Calculated properties

* Ti2PtNiAl2 in P-6m2: EAM (force field) shear modulus (Hill average) 21.32 GPa, Young's modulus (Hill average) 59.72 GPa, elastic constant C11 135.0 GPa, elastic constant C12 93.48 GPa, elastic constant C13 61.68 GPa, elastic constant C33 203.4 GPa
* MnPt7Ge2 in I4/mmm, no. 139: MACE-MPA-0 (machine-learned potential) elastic constant C44 63.97 GPa, Poisson's ratio (Hill average) 0.369, longitudinal speed of sound in a polycrystal 3.982 km/s, transverse speed of sound in a polycrystal 1.817 km/s, elastic Debye temperature 241.0 K